rock salt potassium fluoride / HSE06@PBE / calculated smallest direct gap: 8.413 eV; vs experimental value: band gap 10.7 eV (rocksalt)